Task: estimate the PBEsol result for K4AuH3 (Fmmm) (remark: doubtful).
Answer: directionally averaged hole effective mass (harmonic mean) 1.937 m_0

Q: What does WC give for V4Co5Sb5 (I-4) (+1% biaxial strain in the (100) plane) (remark: doubtful)?
A: The directionally averaged hole effective mass (harmonic mean) is 1.644 m_0.

Q: What does EV93 give for GaAl2P3 (Cc) (+2% uniaxial strain along [100])?
A: The directionally averaged hole effective mass (harmonic mean) is 0.350 m_0.

Task: estimate the PBEsol result for FeSbSe (P2₁/c, No. 14) (+2.4% biaxial strain in the (001) plane).
Answer: directionally averaged hole effective mass (harmonic mean) 0.893 m_0, strain-induced change in total energy 18.06 meV per atom and average in-plane stress (tensile positive) 6.627 GPa

Q: What does r2SCAN give for Cu₄InGaAl₂S₈ (Amm2, No. 38) (+2% uniaxial strain along [100], other dimensions held)?
A: The directionally averaged hole effective mass (harmonic mean) is 0.610 m_0, the strain-induced change in total energy is 3.161 meV per atom and the stress along the uniaxial loading direction (positive for tension) is 2.818 GPa.

Task: estimate the r2SCAN+rVV10 result for Bi₄SSeTe₄ (Cm, No. 8).
Answer: directionally averaged hole effective mass (harmonic mean) 0.284 m_0

Q: What does mBJ give for InSiO₃ (P3̄1m, No. 162) (-2% uniaxial strain along [1-100])?
A: The directionally averaged hole effective mass (harmonic mean) is 1.266 m_0.

Task: estimate the r2SCAN+D3(BJ) result for the tungsten molybdenum sulfide W₃MoS₈ (Imm2, No. 44) (-2% biaxial strain in the (010) plane).
Answer: directionally averaged hole effective mass (harmonic mean) 0.758 m_0, strain-induced change in total energy 14.64 meV per atom and average in-plane stress (tensile positive) -6.617 GPa

Q: What does r2SCAN give for Cs2SnBrCl3I2 (Aem2)?
A: The directionally averaged hole effective mass (harmonic mean) is 0.870 m_0 and the energy relative to the ordered Fmm2 structure is 5.461 meV per atom.

Task: estimate the r2SCAN result for the vanadium oxide V₂O₅ (Pbam, No. 55) (+1.5% shear strain between [010] and [001]) (remark: doubtful).
Answer: directionally averaged hole effective mass (harmonic mean) 2.315 m_0

Task: estimate the r2SCAN result for the copper manganese oxide CuMnO₂ (P1̄, No. 2) (-1% uniaxial strain along [100]) (remark: doubtful).
Answer: directionally averaged hole effective mass (harmonic mean) 2.104 m_0

Task: estimate the HSE06+D3(BJ) result for C₆H₂Br₄ (P2₁/c, No. 14) (remark: doubtful).
Answer: directionally averaged hole effective mass (harmonic mean) 1.506 m_0

Task: estimate the r2SCAN result for the calcium titanium oxide CaTiO₃ (I4/m, No. 87) (on the lattice of PbTiO3).
Answer: directionally averaged hole effective mass (harmonic mean) 2.160 m_0

Task: estimate the PBEsol result for BaSeBr (Immm, No. 71) (remark: doubtful).
Answer: directionally averaged hole effective mass (harmonic mean) 1.873 m_0

Task: estimate the r2SCAN+D3(BJ) result for S (P2₁/c, No. 14) (-1% biaxial strain in the (010) plane) (remark: doubtful).
Answer: directionally averaged hole effective mass (harmonic mean) 1.665 m_0

Task: estimate the BLYP result for LuBiH₂O₂S₂ (Pm, No. 6) (remark: doubtful).
Answer: directionally averaged hole effective mass (harmonic mean) 0.401 m_0